We ran PBEsol ΔSCF on r2SCAN+rVV10 geometries on an N atom (in C6H18N3Ti; bonded to 2 C and Ti; one of 2 alike) of the adsorbed product of the step Ti(NMe2)4 → Ti(NMe2)3* + NMe2* on Co(0001) (clean surface) (at a coverage of 1.19/nm²) (remark: not checked against measurements; the product may have lower forms; the hole is probably overscreened in this small cell) and found that its core-level N 1s binding-energy shift (relative to N bonded to 2 C and Ti in gaseous Ti(NMe2)4, after adding the adsorbate-free surface's work function) is 0.11 eV.
We ran HSE06 ΔSCF on r2SCAN+rVV10 geometries on an N atom (in C6H18N3Sn; bonded to 2 C and Sn; accepting an H bond from O) of the adsorbed product of the step O-H* + Sn(NMe2)4 → O-Sn(NMe2)3* + HNMe2 on hydroxylated m-HfO2(-111) termination (per nm²: 2.3 terminal OH, 2.3 μ-OH, 2.3 H2O) (at a coverage of 0.76/nm²) (remark: not checked against measurements; the product may have lower forms) and found that its core-level N 1s binding-energy shift (relative to N bonded to 2 C and Sn in gaseous Sn(NMe2)4) is -0.81 eV.
When a Ca–Sc defect pair (Ca_{Ga}–Sc_{Ga}) in alpha-GaN (charge -1, atom: N with 2 Ga at 1.89 Å, 1 Sc at 2.00 Å and 1 Ca at 2.23 Å, 2.0 Å from the defect) is calculated with r2SCAN ΔSCF (remark: such values missed their lab check), the core-level N 1s binding-energy shift (relative to the perfect crystal) is -1.56 eV, the initial-state part of the N 1s shift (relative to the perfect crystal) is -1.64 eV and the final-state (screening) part of the N 1s shift (relative to the perfect crystal) is 0.08 eV.
We ran r2SCAN ΔSCF on r2SCAN+rVV10 geometries on an N atom (in C3H11AlNO3; bonded to 3 C and Al) of the adsorbed product of the step O-AlH2(NMe3)* + O3 → O-AlH(NMe3)(OOOH)* (earlier: AlH3(NMe3) binds at O-H and loses H as H2) on low-cristobalite SiO2 (101) facet terminated by single silanols at 4.9/nm² (at a coverage of 0.61/nm²) (remark: not checked against measurements; the product may have lower forms) and found that its core-level N 1s binding-energy shift (relative to N bonded to 3 C and Al in gaseous AlH3(NMe3)) is 0.37 eV, its initial-state part of the N 1s shift (relative to N bonded to 3 C and Al in gaseous AlH3(NMe3)) is 0.97 eV and its final-state (screening) part of the N 1s shift (relative to N bonded to 3 C and Al in gaseous AlH3(NMe3)) is -0.60 eV.
When an N atom (bonded to 2 C, and to Zn of the surface) of intact adsorbed pyridine on fluorinated ZnO(10-10) surface of wurtzite, 11.9 F per nm² (at a coverage of 0.75/nm²) is calculated with r2SCAN ΔSCF on r2SCAN+rVV10 geometries (remark: not checked against measurements; the surface is metastable, as it has a lower form; a bond of the surface opens), the core-level N 1s binding-energy shift (relative to N bonded to 2 C in gaseous pyridine) is 1.94 eV, the initial-state part of the N 1s shift (relative to N bonded to 2 C in gaseous pyridine) is 3.17 eV and the final-state (screening) part of the N 1s shift (relative to N bonded to 2 C in gaseous pyridine) is -1.23 eV.
We ran PBEsol ΔSCF on r2SCAN+rVV10 geometries on an N atom (bonded to 2 H and C, and to W of the surface) of intact adsorbed BuNH2 on bare W(110) (coverage 0.88 per nm²) (remark: not checked against measurements) and found that its core-level N 1s binding-energy shift (relative to N bonded to 2 H and C in gaseous BuNH2, after adding the adsorbate-free surface's work function) is 0.14 eV.
We ran HSE06 ΔSCF on r2SCAN geometries on a Ca–H defect pair (Ca_{Al}–H_{i}) in wurtzite AlN (charge 0, atom: N with 3 Al at 1.83 to 1.84 Å and 1 Ca at 2.19 Å, 2.2 Å from the defect) (remark: such values missed their lab check) and found that its core-level N 1s binding-energy shift (relative to the perfect crystal) is -1.01 eV.
We ran r2SCAN ΔSCF on HSE06 geometries on an N atom (bonded to 3 Si at 1.66 to 1.73 Å; 2.3 Å from the defect's centre; 3.9 Å into the amorphous Si3N4 from the interface at the N face (000-1) of Al0.25Ga0.75N) at an N vacancy (charge -1; 4.0 Å into the amorphous Si3N4 from the interface at the N face (000-1) of Al0.25Ga0.75N) in a stack of Si3N4 on polar Al0.25Ga0.75N surfaces (remark: atoms' shifts narrowly missed their lab check; one small model of the interface; a bond of the stack has broken; includes this model's interface dipole) and found that its core-level N 1s binding-energy shift (relative to the mean line inside the Al0.25Ga0.75N without the defect) is -0.69 eV.
We ran r2SCAN ΔSCF on r2SCAN+rVV10 geometries on an N atom (bonded to Ta of the surface) of adsorbed atomic N on distorted, bare (100) slab of cubic TaN (at a coverage of 0.65/nm²) (remark: not checked against measurements; the thin slab distorts; the surface is metastable, as it has a lower form; the slab is probably too thin, so it may be 0.4 eV off; a bond of the surface opens) and found that its core-level N 1s binding-energy shift (relative to N bonded to 3 H in gaseous NH3, after adding the adsorbate-free surface's work function) is -7.37 eV, its initial-state part of the N 1s shift (relative to N bonded to 3 H in gaseous NH3, after adding the adsorbate-free surface's work function) is -2.25 eV and its final-state (screening) part of the N 1s shift (relative to N bonded to 3 H in gaseous NH3, after adding the adsorbate-free surface's work function) is -5.12 eV.
When an N atom (bonded to 2 C and Hf; one of 2 alike) of intact adsorbed Hf(NEtMe)4 on Ru(0001)-p(2×2)-O (θ = 1/4, hcp sites) (at a coverage of 0.57/nm²) is calculated with r2SCAN ΔSCF on r2SCAN+rVV10 geometries (remark: not checked against measurements), the core-level N 1s binding-energy shift (relative to N bonded to 2 C and Hf in gaseous Hf(NEtMe)4, after adding the adsorbate-free surface's work function) is 0.31 eV, the initial-state part of the N 1s shift (relative to N bonded to 2 C and Hf in gaseous Hf(NEtMe)4, after adding the adsorbate-free surface's work function) is 1.79 eV and the final-state (screening) part of the N 1s shift (relative to N bonded to 2 C and Hf in gaseous Hf(NEtMe)4, after adding the adsorbate-free surface's work function) is -1.48 eV.
When an N atom (bonded to 1 Al at 1.80 Å and 3 Ga at 1.90 to 1.96 Å; 1.9 Å from the defect's centre; 1.6 Å into the Al0.25Ga0.75N from the interface at the metal face (0001) of Al0.25Ga0.75N) at a Ga dangling bond (backed by three N) (charge +1; 0.7 Å into the Al0.25Ga0.75N from the interface at the metal face (0001) of Al0.25Ga0.75N) in a stack of SiO2 on polar Al0.25Ga0.75N surfaces is calculated with PBEsol ΔSCF on HSE06 geometries (remark: atoms' shifts narrowly missed their lab check; one small model of the interface), the core-level N 1s binding-energy shift (relative to the same atom without the defect) is 0.50 eV, the initial-state part of the N 1s shift (relative to the same atom without the defect) is 0.43 eV and the final-state (screening) part of the N 1s shift (relative to the same atom without the defect) is 0.07 eV.
When an N atom (in C6H18HfN3; bonded to 2 C and Hf, and to Ge of the surface) of the adsorbed product of the step Hf(NMe2)3* → Hf(NMe2)2* + NMe2* (earlier: Hf(NMe2)4 dissociates at its bond to NMe2) on clean Ge(100)-p(2×2) with buckled dimers (at a coverage of 0.78/nm²) is calculated with r2SCAN ΔSCF on r2SCAN+rVV10 geometries (remark: not checked against measurements; the product may have lower forms), the core-level N 1s binding-energy shift (relative to N bonded to 2 C and Hf in gaseous Hf(NMe2)4) is 1.31 eV, the initial-state part of the N 1s shift (relative to N bonded to 2 C and Hf in gaseous Hf(NMe2)4) is 3.42 eV and the final-state (screening) part of the N 1s shift (relative to N bonded to 2 C and Hf in gaseous Hf(NMe2)4) is -2.11 eV.
We ran HSE06 ΔSCF on r2SCAN geometries on C on Si's site next to Hf on Si's site in beta-Si3N4 (space group P63/m) (charge 0, atom: N with 1 C at 1.35 Å, 1 Si at 1.72 Å and 1 Hf at 2.04 Å, 1.3 Å from the defect) (remark: such values missed their lab check) and found that its core-level N 1s binding-energy shift (relative to the same site in the perfect crystal) is 0.27 eV and its core-level N 1s binding-energy shift (relative to the mean over N's sites in the perfect crystal) is -0.03 eV.
When a Ge–N defect pair (Ge_{La}–N_{O}) in A-type La2O3 (charge +2, on the O site with 4 La at 2.37 to 2.45 Å, atom: N with 1 O at 1.52 Å, 1 Ge at 1.86 Å and 2 La at 2.59 to 2.60 Å, part of the defect) is calculated with r2SCAN ΔSCF (remark: such values missed their lab check), the core-level N 1s binding-energy shift (relative to N on O's site at charge -1) is 3.85 eV, the initial-state part of the N 1s shift (relative to N on O's site at charge -1) is 3.32 eV and the final-state (screening) part of the N 1s shift (relative to N on O's site at charge -1) is 0.53 eV.
When an N atom (bonded to 3 Si at 1.72 to 1.78 Å; 4.2 Å from the defect's centre; 0.3 Å into the amorphous Si3N4 from the interface) at a Si vacancy (charge -1; spin moment 1 μB; 3.8 Å into the Si from the interface) in a stack of Si(001)–Si3N4 interface is calculated with PBEsol ΔSCF on HSE06 geometries (remark: atoms' shifts narrowly missed their lab check; one small model of the interface; the mean of any spin-split line; atoms move off their sites), the core-level N 1s binding-energy shift (relative to the same atom without the defect) is -0.35 eV.
We ran HSE06 ΔSCF on r2SCAN+rVV10 geometries on an N atom (in a molecule with no bond to the surface; bonded to 2 C and Si; accepting an H bond from O) of intact adsorbed SiMe3(NMe2) on hydroxylated α-Al2O3(0001) termination with 15.3 μ-OH/nm² (at a coverage of 0.73/nm²) (remark: not checked against measurements) and found that its core-level N 1s binding-energy shift (relative to N bonded to 2 C and Si in gaseous SiMe3(NMe2)) is -0.50 eV.
We ran r2SCAN ΔSCF on r2SCAN+rVV10 geometries on an N atom (in C12H31MoN4; bonded to H, 2 C and Mo; donating an H bond to O) of reacted Mo(NtBu)2(NMe2)2 (turned into C12H31MoN4 (with H from the slab, on O)) on (2×1)-reconstructed Si(100) surface with one Si–OH and one Si–H per dimer, all Si–OH on the same side of the row (at a coverage of 0.42/nm²) (remark: not checked against measurements; the surface is metastable, as it has a lower form; other products may be lower) and found that its core-level N 1s binding-energy shift (relative to N bonded to 2 C and Mo in gaseous Mo(NtBu)2(NMe2)2) is 1.33 eV, its initial-state part of the N 1s shift (relative to N bonded to 2 C and Mo in gaseous Mo(NtBu)2(NMe2)2) is 1.73 eV and its final-state (screening) part of the N 1s shift (relative to N bonded to 2 C and Mo in gaseous Mo(NtBu)2(NMe2)2) is -0.40 eV.
When an N atom (bonded to 2 C and Si) of intact adsorbed SiH3(NiPr2) on hydroxylated monoclinic ZrO2(-111), with 4.5 bridging OH per nm² (coverage 0.75 per nm²) is calculated with r2SCAN ΔSCF on r2SCAN+rVV10 geometries (remark: not checked against measurements; a bond of the surface opens), the core-level N 1s binding-energy shift (relative to N bonded to 2 C and Si in gaseous SiH3(NiPr2)) is -1.69 eV, the initial-state part of the N 1s shift (relative to N bonded to 2 C and Si in gaseous SiH3(NiPr2)) is -0.45 eV and the final-state (screening) part of the N 1s shift (relative to N bonded to 2 C and Si in gaseous SiH3(NiPr2)) is -1.24 eV.
When an N atom (in C4H12HfN2; bonded to 2 C and Hf, and to Ti of the surface) of the adsorbed product of the step Hf(NMe2)3* → Hf(NMe2)2* + NMe2* (earlier: Hf(NMe2)4 dissociates at its bond to NMe2) on clean (101)-oriented anatase-type TiO2 surface (at a coverage of 0.86/nm²) is calculated with HSE06 ΔSCF on r2SCAN+rVV10 geometries (remark: not checked against measurements; the product may have lower forms), the core-level N 1s binding-energy shift (relative to N bonded to 2 C and Hf in gaseous Hf(NMe2)4) is 0.42 eV.
When an N atom (bonded to 4 Ga at 1.94 to 2.08 Å; 3.1 Å from the defect's centre; 6.0 Å into the GaN from the interface at the N face (000-1) of GaN) at an N vacancy (charge -1; 6.0 Å into the GaN from the interface at the N face (000-1) of GaN) in a stack of Si3N4 on polar GaN surfaces is calculated with PBEsol ΔSCF on HSE06 geometries (remark: atoms' shifts narrowly missed their lab check; one small model of the interface), the core-level N 1s binding-energy shift (relative to the mean line inside the GaN without the defect) is -0.43 eV, the initial-state part of the N 1s shift (relative to the mean line inside the GaN without the defect) is -0.28 eV and the final-state (screening) part of the N 1s shift (relative to the mean line inside the GaN without the defect) is -0.15 eV.
When an N atom (bonded to 6 Ti at 2.08 to 2.30 Å; 2.9 Å from the defect's centre; 2.1 Å into the electrode from the electrode's outer plane) at an N vacancy (in the electrode's outer plane) in a stack of TiN(001)/a-Ta2O5/TiN(001) stack with 5.2 extra O atoms per nm² is calculated with PBEsol ΔSCF on r2SCAN geometries (remark: atoms' shifts narrowly missed their lab check; one small model of the interface), the core-level N 1s binding-energy shift (relative to the same atom without the defect) is 0.22 eV, the initial-state part of the N 1s shift (relative to the same atom without the defect) is 0.19 eV and the final-state (screening) part of the N 1s shift (relative to the same atom without the defect) is 0.03 eV.
We ran r2SCAN ΔSCF on r2SCAN+rVV10 geometries on an N atom (bonded to 2 C and Ti, and to Ga of the surface; one of 2 alike) of intact adsorbed Ti(NMe2)4 on pristine GaAs (110) facet (at a coverage of 0.74/nm²) (remark: not checked against measurements) and found that its core-level N 1s binding-energy shift (relative to N bonded to 2 C and Ti in gaseous Ti(NMe2)4) is 0.80 eV, its initial-state part of the N 1s shift (relative to N bonded to 2 C and Ti in gaseous Ti(NMe2)4) is 2.44 eV and its final-state (screening) part of the N 1s shift (relative to N bonded to 2 C and Ti in gaseous Ti(NMe2)4) is -1.64 eV.
We ran PBEsol ΔSCF on r2SCAN+rVV10 geometries on an N atom (bonded to H, and to Si of the surface) of intact adsorbed NH on Si0.5Ge0.5(100)-(2×1), with one H on each dimer atom (coverage 0.82 per nm²) (remark: not checked against measurements; one random arrangement of the alloy; at best metastable, as a reacted form is lower; a bond of the surface opens) and found that its core-level N 1s binding-energy shift (relative to N bonded to 3 H in gaseous NH3) is -4.84 eV.
When an N atom (in C6H19N3OTa; bonded to 2 C and Ta; one of 3 alike) of the adsorbed product of the step O-Ta(NMe2)4* + H2O → O-Ta(NMe2)3(OH)* + HNMe2 (earlier: Ta(NMe2)5 binds at O-H and loses NMe2 as HNMe2) on OH-terminated amorphous Ta2O5 (4.7 OH nm⁻²) (at a coverage of 0.79/nm²) is calculated with PBEsol ΔSCF on r2SCAN+rVV10 geometries (remark: not checked against measurements; one small patch, and a learned potential made the glass; the surface is metastable, as it has a lower form; the product may have lower forms), the core-level N 1s binding-energy shift (relative to N bonded to 2 C and Ta in gaseous Ta(NMe2)5, a mean over 5 such atoms) is -0.04 eV.